First-principles data

r2SCAN meta-GGA run on Hf2MoZn2 (No. 65) finished: elastic tensor component C44 = 20.5 GPa, elastic tensor component C55 = 55.5 GPa, elastic tensor component C66 = 43.9 GPa
r2SCAN meta-GGA run on Sr2SmNbO6 (P21/c) finished: elastic tensor component C46 = 8.5 GPa
r2SCAN meta-GGA run on Y2RuGeSi (C2/m) finished: D(E_F) = 0.49 per eV per atom
r2SCAN meta-GGA run on LaCu2Ag2 (No. 139) finished: imaginary dielectric function ε_2 (interband only) at 0.5 eV = 99, imaginary dielectric function ε_2 (interband only) at 0.75 eV = 90, imaginary dielectric function ε_2 (interband only) at 1 eV = 41, imaginary dielectric function ε_2 (interband only) at 1.25 eV = 22, imaginary dielectric function ε_2 (interband only) at 1.5 eV = 17, imaginary dielectric function ε_2 (interband only) at 2 eV = 8.4